Simulation summary

crystal; case; functional; remark; result
gas-phase reaction NbF5(PH3) → NbF5 + PH3; -; a collision-limit estimate on r2SCAN-D4//PBE0-D3(BJ); not checked against measurements; "log10 of an upper bound on the high-pressure rate constant in s⁻¹ at 200 °C 12.1; log10 of an upper bound on the high-pressure rate constant in s⁻¹ at 300 °C 13.0"
gas-phase reaction NHI2 → NHI + I; -; a collision-limit estimate on r2SCAN-D4//PBE0-D3(BJ); not checked against measurements; "log10 of an upper bound on the high-pressure rate constant in s⁻¹ at 200 °C 3.4; log10 of an upper bound on the high-pressure rate constant in s⁻¹ at 300 °C 5.7; log10 of an upper bound on the high-pressure rate constant in s⁻¹ at 400 °C 7.2"
gas-phase reaction [Sb(OH)3]2 → 2 Sb(OH)3; -; a collision-limit estimate on PBE0-D3(BJ); "not checked against measurements; at the collision or kT/h limit"; log10 of an upper bound on the high-pressure rate constant in s⁻¹ at 200 °C 13.0
gas-phase reaction SnMe3(OH) → SnMe3 + OH; -; a collision-limit estimate on r2SCAN-D4//PBE0-D3(BJ); not checked against measurements; "log10 of an upper bound on the high-pressure rate constant in s⁻¹ at 200 °C -25.2; log10 of an upper bound on the high-pressure rate constant in s⁻¹ at 300 °C -17.8; log10 of an upper bound on the high-pressure rate constant in s⁻¹ at 400 °C -12.6"
gas-phase reaction Ir(CO)4 → Ir(CO)3 + CO; -; a collision-limit estimate on ωB97M(2)//PBE0-D3(BJ); not checked against measurements; "log10 of an upper bound on the high-pressure rate constant in s⁻¹ at 200 °C 4.3; log10 of an upper bound on the high-pressure rate constant in s⁻¹ at 300 °C 6.7; log10 of an upper bound on the high-pressure rate constant in s⁻¹ at 400 °C 8.5"
gas-phase reaction AuMe3(SMe2) → AuMe3 + Me2S; -; a collision-limit estimate on ωB97M-V//PBE0-D3(BJ); not checked against measurements; "log10 of an upper bound on the high-pressure rate constant in s⁻¹ at 200 °C 5.8; log10 of an upper bound on the high-pressure rate constant in s⁻¹ at 300 °C 8.0; log10 of an upper bound on the high-pressure rate constant in s⁻¹ at 400 °C 9.5"
gas-phase reaction SnF2Cl2 → SnF2Cl + Cl; -; a collision-limit estimate on ωB97M-V//PBE0-D3(BJ); not checked against measurements; "log10 of an upper bound on the high-pressure rate constant in s⁻¹ at 200 °C -21.3; log10 of an upper bound on the high-pressure rate constant in s⁻¹ at 300 °C -14.6; log10 of an upper bound on the high-pressure rate constant in s⁻¹ at 400 °C -9.9"
gas-phase reaction [SnMe2]2 → 2 SnMe2; -; a collision-limit estimate on PBE0-D3(BJ); not checked against measurements; "log10 of an upper bound on the high-pressure rate constant in s⁻¹ at 200 °C 3.5; log10 of an upper bound on the high-pressure rate constant in s⁻¹ at 300 °C 6.0; log10 of an upper bound on the high-pressure rate constant in s⁻¹ at 400 °C 7.8"
gas-phase reaction Ag(thd) → Ag + thd; thd: 2,2,6,6-tetramethyl-3,5-heptanedionato; a collision-limit estimate on r2SCAN-D4//PBE0-D3(BJ); not checked against measurements; "log10 of an upper bound on the high-pressure rate constant in s⁻¹ at 200 °C -7.6; log10 of an upper bound on the high-pressure rate constant in s⁻¹ at 300 °C -3.1; log10 of an upper bound on the high-pressure rate constant in s⁻¹ at 400 °C 0.0"
gas-phase reaction NiCl2(cod) → NiCl2 + cod; cod: 1,5-cyclooctadiene; a collision-limit estimate on ωB97M(2)//PBE0-D3(BJ); "not checked against measurements; a ground state's spin is unsure"; "log10 of an upper bound on the high-pressure rate constant in s⁻¹ at 200 °C 3.9; log10 of an upper bound on the high-pressure rate constant in s⁻¹ at 300 °C 6.4; log10 of an upper bound on the high-pressure rate constant in s⁻¹ at 400 °C 8.1"
gas-phase reaction TiF4(NMe3) → TiF4 + NMe3; -; a collision-limit estimate on r2SCAN-D4//PBE0-D3(BJ); not checked against measurements; "log10 of an upper bound on the high-pressure rate constant in s⁻¹ at 200 °C 8.3; log10 of an upper bound on the high-pressure rate constant in s⁻¹ at 300 °C 10.1; log10 of an upper bound on the high-pressure rate constant in s⁻¹ at 400 °C 11.3"
gas-phase reaction GaEt3(NCMe) → GaEt3 + MeCN; NCMe: acetonitrile; a collision-limit estimate on ωB97M-V//PBE0-D3(BJ); not checked against measurements; "log10 of an upper bound on the high-pressure rate constant in s⁻¹ at 200 °C 12.1; log10 of an upper bound on the high-pressure rate constant in s⁻¹ at 300 °C 13.0"
gas-phase reaction GaH2(SH) → GaH2 + SH; -; a collision-limit estimate on PBE0-D3(BJ); not checked against measurements; "log10 of an upper bound on the high-pressure rate constant in s⁻¹ at 200 °C -23.0; log10 of an upper bound on the high-pressure rate constant in s⁻¹ at 300 °C -16.0; log10 of an upper bound on the high-pressure rate constant in s⁻¹ at 400 °C -11.1"
gas-phase reaction InH3 → InH2 + H; -; a collision-limit estimate on PBE0-D3(BJ); not checked against measurements; "log10 of an upper bound on the high-pressure rate constant in s⁻¹ at 200 °C -14.9; log10 of an upper bound on the high-pressure rate constant in s⁻¹ at 300 °C -9.4; log10 of an upper bound on the high-pressure rate constant in s⁻¹ at 400 °C -5.5"
gas-phase reaction CoCp(vtms)(CO) → CoCp(vtms) + CO; vtms: vinyltrimethylsilane; a collision-limit estimate on ωB97M-V//PBE0-D3(BJ); "not checked against measurements; the functionals disagree widely; at the collision or kT/h limit"; log10 of an upper bound on the high-pressure rate constant in s⁻¹ at 400 °C 13.1
the gas-phase reaction GaH2(nPr) → GaH2 + nPr; -; a collision-limit estimate on r2SCAN-D4//PBE0-D3(BJ); not checked against measurements; "log10 of an upper bound on the high-pressure rate constant in s⁻¹ at 200 °C -11.7; log10 of an upper bound on the high-pressure rate constant in s⁻¹ at 300 °C -6.4; log10 of an upper bound on the high-pressure rate constant in s⁻¹ at 400 °C -2.7"
the gas-phase reaction GeCl2 → GeCl + Cl; -; a collision-limit estimate on CCSD(T)//PBE0-D3(BJ); not checked against measurements; "log10 of an upper bound on the high-pressure rate constant in s⁻¹ at 200 °C -26.8; log10 of an upper bound on the high-pressure rate constant in s⁻¹ at 300 °C -19.4; log10 of an upper bound on the high-pressure rate constant in s⁻¹ at 400 °C -14.1"
gas-phase reaction Cu(nacnac)(PMe3) → Cu(nacnac) + PMe3; nacnac: N,N'-dimethyl-2,4-pentanediiminato; a collision-limit estimate on ωB97M-V//PBE0-D3(BJ); not checked against measurements; "log10 of an upper bound on the high-pressure rate constant in s⁻¹ at 200 °C 3.3; log10 of an upper bound on the high-pressure rate constant in s⁻¹ at 300 °C 6.0; log10 of an upper bound on the high-pressure rate constant in s⁻¹ at 400 °C 7.8"
gas-phase reaction ZnH(NEtMe) → Zn(NEtMe) + H; -; a collision-limit estimate on ωB97M(2)//PBE0-D3(BJ); not checked against measurements; "log10 of an upper bound on the high-pressure rate constant in s⁻¹ at 200 °C -21.3; log10 of an upper bound on the high-pressure rate constant in s⁻¹ at 300 °C -14.6; log10 of an upper bound on the high-pressure rate constant in s⁻¹ at 400 °C -9.9"
gas-phase reaction ZrMe3 → ZrMe2 + Me; -; a collision-limit estimate on ωB97M-V//PBE0-D3(BJ); "not checked against measurements; spin-contaminated; a ground state's spin is unsure"; "log10 of an upper bound on the high-pressure rate constant in s⁻¹ at 200 °C -17.4; log10 of an upper bound on the high-pressure rate constant in s⁻¹ at 300 °C -11.4; log10 of an upper bound on the high-pressure rate constant in s⁻¹ at 400 °C -7.2"
gas-phase reaction GeH2(NH3) → GeH2 + NH3; -; a collision-limit estimate on CCSD(T)//PBE0-D3(BJ); not checked against measurements; "log10 of an upper bound on the high-pressure rate constant in s⁻¹ at 200 °C 7.0; log10 of an upper bound on the high-pressure rate constant in s⁻¹ at 300 °C 8.6; log10 of an upper bound on the high-pressure rate constant in s⁻¹ at 400 °C 9.8"
the gas-phase reaction W(NtBu)2Et2 → W(NtBu)2Et + Et; -; a collision-limit estimate on ωB97M-V//PBE0-D3(BJ); not checked against measurements; "log10 of an upper bound on the high-pressure rate constant in s⁻¹ at 200 °C -14.0; log10 of an upper bound on the high-pressure rate constant in s⁻¹ at 300 °C -8.0; log10 of an upper bound on the high-pressure rate constant in s⁻¹ at 400 °C -3.8"
gas-phase reaction ZrCl3(NH2) → ZrCl2(NH2) + Cl; -; a collision-limit estimate on ωB97M-V//PBE0-D3(BJ); not checked against measurements; "log10 of an upper bound on the high-pressure rate constant in s⁻¹ at 200 °C -36.9; log10 of an upper bound on the high-pressure rate constant in s⁻¹ at 300 °C -27.7; log10 of an upper bound on the high-pressure rate constant in s⁻¹ at 400 °C -21.2"
gas-phase reaction YCp2(OtBu) → YCp2 + OtBu; -; a collision-limit estimate on r2SCAN-D4//PBE0-D3(BJ); not checked against measurements; "log10 of an upper bound on the high-pressure rate constant in s⁻¹ at 200 °C -32.7; log10 of an upper bound on the high-pressure rate constant in s⁻¹ at 300 °C -23.6; log10 of an upper bound on the high-pressure rate constant in s⁻¹ at 400 °C -17.2"
the gas-phase reaction BMe(NMe2)2 → BMe(NMe2) + NMe2; -; a collision-limit estimate on CCSD(T)//PBE0-D3(BJ); not checked against measurements; "log10 of an upper bound on the high-pressure rate constant in s⁻¹ at 200 °C -30.0; log10 of an upper bound on the high-pressure rate constant in s⁻¹ at 300 °C -21.2; log10 of an upper bound on the high-pressure rate constant in s⁻¹ at 400 °C -15.1"
gas-phase reaction SnCl3(OSiH3) → SnCl2(OSiH3) + Cl; -; a collision-limit estimate on r2SCAN-D4//PBE0-D3(BJ); not checked against measurements; "log10 of an upper bound on the high-pressure rate constant in s⁻¹ at 200 °C -20.7; log10 of an upper bound on the high-pressure rate constant in s⁻¹ at 300 °C -14.1; log10 of an upper bound on the high-pressure rate constant in s⁻¹ at 400 °C -9.4"
gas-phase reaction ZrBr → Zr + Br; -; a collision-limit estimate on ωB97M-V//PBE0-D3(BJ); "not checked against measurements; spin-orbit coupling is treated only roughly; a ground state's spin is unsure"; "log10 of an upper bound on the high-pressure rate constant in s⁻¹ at 200 °C -27.5; log10 of an upper bound on the high-pressure rate constant in s⁻¹ at 300 °C -20.2; log10 of an upper bound on the high-pressure rate constant in s⁻¹ at 400 °C -15.0"
gas-phase reaction Hf(vinyl)(NMe2)3 → Hf(NMe2)3 + vinyl; -; a collision-limit estimate on r2SCAN-D4//PBE0-D3(BJ); not checked against measurements; "log10 of an upper bound on the high-pressure rate constant in s⁻¹ at 200 °C -19.3; log10 of an upper bound on the high-pressure rate constant in s⁻¹ at 300 °C -12.6; log10 of an upper bound on the high-pressure rate constant in s⁻¹ at 400 °C -8.0"
the gas-phase reaction GaF3(CO) → GaF3 + CO; -; a collision-limit estimate on ωB97M(2)//PBE0-D3(BJ); not checked against measurements; "log10 of an upper bound on the high-pressure rate constant in s⁻¹ at 200 °C 11.3; log10 of an upper bound on the high-pressure rate constant in s⁻¹ at 300 °C 12.2; log10 of an upper bound on the high-pressure rate constant in s⁻¹ at 400 °C 12.8"
the gas-phase reaction [Lu(OtBu)3]2 → 2 Lu(OtBu)3; -; a collision-limit estimate on PBE0-D3(BJ); not checked against measurements; "log10 of an upper bound on the high-pressure rate constant in s⁻¹ at 200 °C -12.1; log10 of an upper bound on the high-pressure rate constant in s⁻¹ at 300 °C -5.8; log10 of an upper bound on the high-pressure rate constant in s⁻¹ at 400 °C -1.4"
gas-phase reaction BH2I → BHI + H; -; a collision-limit estimate on ωB97M(2)//PBE0-D3(BJ); not checked against measurements; "log10 of an upper bound on the high-pressure rate constant in s⁻¹ at 200 °C -31.2; log10 of an upper bound on the high-pressure rate constant in s⁻¹ at 300 °C -22.7; log10 of an upper bound on the high-pressure rate constant in s⁻¹ at 400 °C -16.8"
gas-phase reaction Ru(EtCp)2 → Ru(EtCp) + EtCp; -; a collision-limit estimate on CCSD(T)//PBE0-D3(BJ); not checked against measurements; "log10 of an upper bound on the high-pressure rate constant in s⁻¹ at 200 °C -45.1; log10 of an upper bound on the high-pressure rate constant in s⁻¹ at 300 °C -33.3; log10 of an upper bound on the high-pressure rate constant in s⁻¹ at 400 °C -25.1"